Computed values

formula & symmetry & method & long-wavelength index of refraction & ε∞ & real part of the complex refractive index at 589 nm & birefringence in the long-wavelength limit & birefringence (λ = 589 nm) & reciprocal dispersive power \\
\hline
CrCuO₄ & C2/c & r2SCAN shifted to the HSE06 gap & 2.14 & 4.58 & 2.26 & 0.238 & 0.278 & 12 \\
NaSiON & Pca21 & r2SCAN shifted to the HSE06 gap & 1.71 & 2.91 & 1.72 & 0.028 & 0.030 & 57 \\
BaMnO₆W & P312 & r2SCAN+U shifted to the HSE06 gap & 2.09 & 4.38 & 2.17 & 0.120 & 0.145 & 19 \\
BiCl₆Sb & P1 & r2SCAN shifted to the HSE06 gap + SOC & 2.09 & 4.36 & 2.20 & 0.176 & 0.246 & 11 \\